Computed values

According to r²SCAN, the (H_i–V_Hf) defect complex in m-HfO2 (charge -1, atom: Hf with 6 O at 2.03 to 2.21 Å, 3.5 Å from the defect) has a Hf Bader charge q (ground state) of 2.61 e and a change in Hf Bader charge relative to the perfect crystal of -0.04 e.